First-principles data

formula & symmetry & case & theory & remark & surface energy σ [J/m2] \\
\hline
Ga$_{8}$Se$_{5}$Te$_{7}$ & No. 6 & (101) facet & r2SCAN+rVV10 & may be polar & 0.52 \\
BHO$_{2}$ & No. 4 & (001) facet & r2SCAN & - & 0.21 \\
F$_{3}$FeOZn & No. 11 & (10-1) facet & r2SCAN+U & - & 0.46 \\
As$_{4}$B$_{2}$GeO$_{11}$ & No. 5 & (401) facet & r2SCAN & perhaps lowered by a distortion & 0.41 \\
Rh4Si3As & Cmc21 & (100) surface & r2SCAN & - & 1.64 \\
Cu$_{2}$In$_{9}$N$_{6}$O$_{2}$ & No. 119 & (107) facet & r2SCAN & - & 1.00 \\
Ag$_{3}$Au$_{3}$Ta$_{2}$Te$_{8}$ & No. 160 & (10-14) facet & r2SCAN+rVV10 & - & 0.53 \\
Sr2CaWO6 & P21/c & (11-1) surface & r2SCAN & - & 1.13 \\
tetragonal O$_{3}$SrTi & - & (010) facet & r2SCAN+rVV10 & - & 1.40 \\
Ga$_{2}$SSe & No. 186 & (0001) facet & r2SCAN+rVV10 & - & 0.13 \\
Ag$_{2}$BiLi$_{4}$Sb & No. 115 & (100) facet & r2SCAN+rVV10 & - & 0.62 \\
Na2Cd3HfO6 & Fddd & (001) surface & r2SCAN & - & 0.87 \\
CFeMn$_{2}$ & No. 14 & (10-4) facet & r2SCAN & - & 1.76 \\
karrooite (MgO$_{5}$Ti$_{2}$) & - & (011) facet & r2SCAN+rVV10 & - & 1.22 \\
BaMo$_{2}$Na$_{2}$O$_{8}$ & No. 15 & (100) facet & r2SCAN & - & 0.28 \\
post-perovskite CaO$_{3}$Sn & - & (131) facet & r2SCAN & - & 1.31 \\
Sc3As2Se & Immm & (103) surface & r2SCAN & - & 0.68 \\
In$_{3}$LiMg$_{2}$Na$_{2}$ & No. 115 & (112) facet & r2SCAN & - & 0.47 \\
chalcopyrite As$_{2}$CdSn & - & (101) facet & r2SCAN+rVV10 & - & 0.69 \\
BaCdO$_{2}$ & No. 62 & (102) facet & r2SCAN & - & 0.83 \\
F$_{4}$H$_{2}$KMg$_{2}$Na & No. 123 & (110) facet & r2SCAN+rVV10 & - & 0.62 \\
BC$_{14}$NSi$_{16}$ & No. 1 & (010) facet & r2SCAN & - & 2.82 \\
BeIn$_{2}$Te$_{4}$ & No. 82 & (101) facet & r2SCAN & - & 0.36 \\
OPb & No. 146 & (10-11) facet & r2SCAN & may be polar & 0.48 \\
CsSrBi & P4/nmm & (001) surface & r2SCAN & - & 0.14 \\
As$_{10}$O$_{12}$S$_{12}$ & No. 166 & (10-11) facet & r2SCAN+rVV10 & perhaps lowered by a distortion & 0.04 \\
FeGdNi$_{4}$ & No. 65 & (021) facet & r2SCAN & - & 2.14 \\
LiSiY & No. 194 & (11-28) facet & PBEsol & - & 1.20 \\
B$_{2}$Co$_{3}$Ni & No. 28 & (031) facet & r2SCAN & - & 2.82 \\
Be$_{18}$C$_{14}$Si$_{5}$ & No. 115 & (001) facet & r2SCAN & - & 3.41 \\
alpha-P$_{2}$Zn$_{3}$ & - & (201) facet & r2SCAN & perhaps lowered by a distortion & 0.59 \\
HfN$_{2}$Zn & No. 156 & (11-20) facet & r2SCAN & - & 1.72 \\